Simulation summary

Compound & Method & Result \\
\hline
O$_2$ on a clean Pd monolayer on Pt(111) & HSE06 (VASP) & E$_{act}$ (O$_2$ diss.) 0.72 eV; dissociative chemisorption energy ΔE$_{diss}$ of O$_2$ -2.06 eV; surface work function (WF) before interaction with the incident O$_2$ 5.19 eV \\
O$_2$ on O-covered Re(0001) (θ$_O$ = 3/4 ML) at a strain of +3% & HSE06 (VASP) & E$_{act}$ (O$_2$ diss.) 0.25 eV; dissociative chemisorption energy ΔE$_{diss}$ of O$_2$ -6.70 eV; surface work function (WF) before interaction with the incident O$_2$ 6.26 eV \\
O2 on Al(111), with oxygen at 3/8 ML, away from the pair & the mean of r2SCAN and BEEF-vdW & E$_{act}$ (O$_2$ diss.) 0.00 eV; dissociative chemisorption energy ΔE$_{diss}$ of O$_2$ -9.72 eV; surface work function (WF) before interaction with the incident O$_2$ 4.12 eV \\
O$_2$ on (0001)-oriented beryllium with an oxygen adlayer of 1/2 monolayer & BEEF-vdW (VASP) & E$_{act}$ (O$_2$ diss.) 0.00 eV; dissociative chemisorption energy ΔE$_{diss}$ of O$_2$ -12.2 eV; surface work function (WF) before interaction with the incident O$_2$ 3.83 eV \\
O$_2$ on a clean Au monolayer on Nb(110) under +6.5% strain & PET-MAD (a learned potential, free layers: 2, layers: 4) & E$_{act}$ (O$_2$ diss.) 0.00 eV; dissociative chemisorption energy ΔE$_{diss}$ of O$_2$ -8.07 eV \\
O$_2$ on (0001)-oriented zirconium with an oxygen adlayer of 1/2 monolayer & the mean of r2SCAN and BEEF-vdW & E$_{act}$ (O$_2$ diss.) 0.00 eV; dissociative chemisorption energy ΔE$_{diss}$ of O$_2$ -10.9 eV; surface work function (WF) before interaction with the incident O$_2$ 4.22 eV \\
O$_2$ on (110)-oriented molybdenum with an oxygen adlayer of 3/4 monolayer & the mean of r2SCAN and BEEF-vdW & E$_{act}$ (O$_2$ diss.) 0.00 eV; dissociative chemisorption energy ΔE$_{diss}$ of O$_2$ -6.74 eV; surface work function (WF) before interaction with the incident O$_2$ 6.04 eV \\
O2 on a monolayer of Ir on Re(0001), with oxygen at 3/4 ML & PET-MAD (a learned potential) & E$_{act}$ (O$_2$ diss.) 0.00 eV; dissociative chemisorption energy ΔE$_{diss}$ of O$_2$ -0.767 eV \\
O$_2$ on V(110) with 3/8 ML of preadsorbed O next to the pair & the mean of r2SCAN and BEEF-vdW & E$_{act}$ (O$_2$ diss.) 0.00 eV; dissociative chemisorption energy ΔE$_{diss}$ of O$_2$ -8.51 eV; surface work function (WF) before interaction with the incident O$_2$ 4.99 eV \\
O$_2$ on O-covered Os(0001) (θ$_O$ = 3/4 ML) at a strain of -1.25% & r2SCAN (VASP) & E$_{act}$ (O$_2$ diss.) 0.91 eV; dissociative chemisorption energy ΔE$_{diss}$ of O$_2$ -2.21 eV; surface work function (WF) before interaction with the incident O$_2$ 6.08 eV \\
O$_2$ on the (0001) face of cobalt with 3/8 of a monolayer of O adatoms at sites away from the pair & the mean of r2SCAN and BEEF-vdW & E$_{act}$ (O$_2$ diss.) 0.00 eV; dissociative chemisorption energy ΔE$_{diss}$ of O$_2$ -2.50 eV; surface work function (WF) before interaction with the incident O$_2$ 6.26 eV \\
O$_2$ on (110)-oriented tungsten with an oxygen adlayer of 1/4 monolayer & BEEF-vdW (Quantum ESPRESSO, free layers: 2, k points: 12, layers: 4) & E$_{act}$ (O$_2$ diss.) 0.00 eV; dissociative chemisorption energy ΔE$_{diss}$ of O$_2$ -7.69 eV; surface work function (WF) before interaction with the incident O$_2$ 5.05 eV \\
O$_2$/Pt(111) system with +2% lattice strain and no preadsorbed species & the mean of r2SCAN and BEEF-vdW & E$_{act}$ (O$_2$ diss.) 0.00 eV; dissociative chemisorption energy ΔE$_{diss}$ of O$_2$ -2.42 eV; surface work function (WF) before interaction with the incident O$_2$ 5.71 eV \\
O$_2$ on a clean W monolayer on Ru(0001) & PET-MAD (a learned potential) & E$_{act}$ (O$_2$ diss.) 0.00 eV; dissociative chemisorption energy ΔE$_{diss}$ of O$_2$ -10.1 eV \\
O$_2$ on (110)-oriented tantalum with an oxygen adlayer of 1/4 monolayer & BEEF-vdW (VASP, free layers: 2, layers: 4) & E$_{act}$ (O$_2$ diss.) 0.00 eV; dissociative chemisorption energy ΔE$_{diss}$ of O$_2$ -8.99 eV; surface work function (WF) before interaction with the incident O$_2$ 4.72 eV \\
O2 on a monolayer of Cu on Rh(111), with oxygen at 3/8 ML, beside the pair & PET-MAD (a learned potential) & E$_{act}$ (O$_2$ diss.) 0.00 eV; dissociative chemisorption energy ΔE$_{diss}$ of O$_2$ -2.27 eV \\
O$_2$ on a Rh monolayer on Pt(111) with 3/8 ML of preadsorbed O away from the pair & the mean of r2SCAN and BEEF-vdW & E$_{act}$ (O$_2$ diss.) 0.00 eV; dissociative chemisorption energy ΔE$_{diss}$ of O$_2$ -3.35 eV; surface work function (WF) before interaction with the incident O$_2$ 6.03 eV \\
O$_2$ on a clean Pt monolayer on Re(0001) & r2SCAN (VASP) & E$_{act}$ (O$_2$ diss.) 0.27 eV; dissociative chemisorption energy ΔE$_{diss}$ of O$_2$ -1.05 eV; surface work function (WF) before interaction with the incident O$_2$ 4.98 eV \\
O$_2$ on clean Au(111) & the mean of r2SCAN and BEEF-vdW & E$_{act}$ (O$_2$ diss.) 1.7 eV; dissociative chemisorption energy ΔE$_{diss}$ of O$_2$ 0.102 eV; surface work function (WF) before interaction with the incident O$_2$ 5.36 eV \\
O$_2$ on (111)-oriented nickel with an oxygen adlayer of 1/2 monolayer & HSE06 (VASP) & E$_{act}$ (O$_2$ diss.) 2.8 eV; dissociative chemisorption energy ΔE$_{diss}$ of O$_2$ 0.658 eV; surface work function (WF) before interaction with the incident O$_2$ 6.93 eV \\
O$_2$ on Zn(1 ML)/Ir(111) with 1/2 ML O* & PET-MAD (a learned potential) & E$_{act}$ (O$_2$ diss.) 0.00 eV; dissociative chemisorption energy ΔE$_{diss}$ of O$_2$ -7.04 eV \\
O$_2$ on O-covered Ru(0001) (θ$_O$ = 3/4 ML) at a strain of +2% & the mean of r2SCAN and BEEF-vdW & E$_{act}$ (O$_2$ diss.) 0.065 eV; dissociative chemisorption energy ΔE$_{diss}$ of O$_2$ -3.35 eV; surface work function (WF) before interaction with the incident O$_2$ 6.50 eV \\
O$_2$ on O-precovered 1 ML Os/Cu(111) (3/4 ML O, +4% strain) & the mean of r2SCAN and BEEF-vdW & E$_{act}$ (O$_2$ diss.) 0.99 eV; dissociative chemisorption energy ΔE$_{diss}$ of O$_2$ -2.73 eV; surface work function (WF) before interaction with the incident O$_2$ 6.42 eV \\
O2 on a monolayer of Pt on Ru(0001), with oxygen at 1/4 ML & r2SCAN (our DFT code) & E$_{act}$ (O$_2$ diss.) 0.85 eV; dissociative chemisorption energy ΔE$_{diss}$ of O$_2$ 0.20 eV; surface work function (WF) before interaction with the incident O$_2$ 6.00 eV \\